Calculated properties

Formula	Symmetry	Case	Method	Remark	Result
a-InGaZnO4 at a low density of 4.75 g/cm³	-	In atom (bonded to 5 O; 3.06 Å from the defect) at interstitial H (charge -1; as H on metal; nearest metals In at 1.8 Å, Ga at 2.8 Å, In at 3.1 Å, In at 3.1 Å and Zn at 3.2 Å)	r2SCAN	such values missed their lab check, which had only other elements; a learned potential made the glass; usually not the lowest form at this charge	quadrupole coupling C_Q of ¹¹⁵In -266 MHz; field-gradient asymmetry η 0.73
gaseous HfF3(NH3)	-	name: amminetrifluorohafnium	ωB97X-D3(BJ)	-	Hirshfeld charge on the Hf atom 0.66 e; least positive Hirshfeld charge on one F atom -0.31 e; most positive Hirshfeld charge on one F atom -0.30 e; Hirshfeld charge on the ammine ligand 0.27 e; Hirshfeld spin population on the Hf atom 0.91; Hirshfeld spin population on each F atom 0.01
monoclinic HfO2	-	defect pair of Zr replacing Hf and the H interstitial, charge +1, atom: Hf with 7 O at 2.07 to 2.18 Å and 1 H at 2.35 Å, 2.4 Å from the defect	HSE06 ΔSCF on r2SCAN geometries	such values missed their lab check, which had only other elements; the frozen core may make Hf's shifts 10 to 20% too large	core-level Hf 4f binding-energy shift (relative to the perfect crystal) 0.37 eV
interfacial Ti in the Cu(111)/Si3N4(0001) coincidence interface (beta polymorph of Si3N4)	-	substituting on the most open Cu site, one solute atom per 0.50 nm², matched at 9:1 surface cells, rotated by 0°, Si3N4 strained by -0.3% and -0.3%	r2SCAN	not checked against measurements; an idealized interface, with no sites tried inside the Si3N4; the solute relaxes over 1 Å off that site	segregation energy from a substitutional site in bulk Cu (negative if bound) -0.17 eV
α-cristobalite SiO2(101) with 4.9 single silanols per nm²	-	C atom (in C2H8NSi; bonded to 3 H and N; one of 2 alike) of the adsorbed product of the step O-SiH(NMe2)2* → O-SiH2(NMe2)* + MeN=CH2 (earlier: SiH(NMe2)3 binds at O-H and loses NMe2 as HNMe2), coverage 0.61 per nm²	HSE06 ΔSCF on r2SCAN+rVV10 geometries	not checked against measurements; the product may have lower forms	core-level C 1s binding-energy shift (relative to C bonded to 3 H and N in gaseous SiH(NMe2)3) 0.30 eV
neutral P atom interacting with a neutral As atom in vacuum	-	lowest electronic state found, relative to the separate atoms	scalar-relativistic Hartree-Fock	not checked against measurements	interaction energy (1.8 Å apart) -0.395 eV; interaction energy (2 Å apart) -1.289 eV
gas-phase reaction AlH(CH3)I → Al(CH3)I + H	-	-	CCSD(T)//PBE0-D3(BJ)	not checked against measurements	reaction enthalpy at 298 K 347.4 kJ/mol
gaseous PtCl	-	name: platinum monochloride	ωB97X-D3(BJ)	-	Pt-Cl distance 2.212 Å
ordered In0.75Al0.25As	P-43m, no. 215	C interstitial, an ordered alloy	r2SCAN+rVV10 with HSE06 band edges	a lower state may be missing	lowest stable charge 0.00 e
reaction Co(CH3C(O)CHC(CH2)O)(acac)2* → Co(acac)2* + CH3C(O)CHC(CH2)O* on Si-terminated CoSi2(111)	-	acac: acetylacetonate	optB88-vdW//rev-vdW-DF2	the same calculation in rev-vdW-DF2 missed its lab check; no saddle, as the path falls straight to the products; the top lies below the separated reactants or products	energy of the proposed path's top above the adsorbed reactant -0.19 eV
gas-phase reaction Al(CH2Ph)Cl2 → AlCl2 + CH2Ph	-	-	PBE0-D3(BJ)	not checked against measurements	bond dissociation enthalpy at 298 K 278.0 kJ/mol; reaction entropy at 298 K and 1 bar 175 J/(mol K)
4H-SiC (P63mc) with Bi on 6.25% of the C sites (3.0×10²¹ cm⁻³)	-	periodic array of neutral dopants, site beside 4 Si (hexagonal), at the undoped r2SCAN lattice, a competing form, moved to the site beside 4 Si (quasi-cubic), site symmetry 3m	r2SCAN	not checked against measurements	energy relative to the preferred form with site symmetry 3m 0.21 eV; mean nearest-neighbor distance of Bi 2.383 Å; shortest nearest-neighbor distance of Bi 2.348 Å; longest nearest-neighbor distance of Bi 2.394 Å; displacement of Bi from the lattice site 0.00 Å
clean NiSi(010) (Pnma setting, b the shortest axis)	-	F atom (in F5W; bonded to W, and to Si of the surface) of reacted WF6 (split into F5W (on Si) and F (on Si)), coverage 0.89 per nm²	r2SCAN ΔSCF on r2SCAN+rVV10 geometries	its lab check passed, but had no case like this; the thin slab distorts; the surface is metastable, as it has a lower form; other products may be lower	core-level F 1s binding energy (from the Fermi level, calibrated to one measured line) 686.08 eV
TiN(111), with a full layer of O in the places of the next N, and H on one O in three	-	O atom (bonded to O, and to Ti of the surface; accepting an H bond from O; one of 2 alike) of intact adsorbed O3, coverage 1.08 per nm²	RPBE ΔSCF on r2SCAN+rVV10 geometries	not checked against measurements; an idealized termination; at best metastable, as a reacted form is lower; a bond of the surface opens	core-level O 1s binding-energy shift (relative to O bonded to O in gaseous O3, after adding the adsorbate-free surface's work function) -7.00 eV
zinc-blende Si0.5Ge0.5	-	Pt replacing Si, an ordered alloy, net spin 2 μB at charge 0 and 1 μB at charge -1	r2SCAN	the same atoms are lower as another defect; the spin is unsure; a lower electronic state was found; such values missed their lab check	relaxation energy (charge 0, from the geometry of charge -1) 0.14 eV; Huang Rhys factor (charge 0, from the geometry of charge -1) 13; effective phonon energy (charge 0, along the 0/-1 configuration coordinate) 11 meV; relaxation energy (charge -1, from the geometry of charge 0) 0.07 eV; Huang Rhys factor (charge -1, from the geometry of charge 0) 6.5; effective phonon energy (charge -1, along the 0/-1 configuration coordinate) 11 meV
clean InP(110)	-	reaction PH2C(CH3)3(g) → PHC(CH3)3* + H* (dissociative adsorption; PHC(CH3)3 goes to the In atom and H to the P atom) at two top atoms that surface each other across a trough (bare In and bare P), 1.47 nm² cell	rev-vdW-DF2//r2SCAN+rVV10	r2SCAN+rVV10 missed its lab check on barriers	activation barrier (from the adsorbed state) 0.61 eV; transition-state energy (relative to the separated reactants) -0.43 eV; reverse barrier 0.12 eV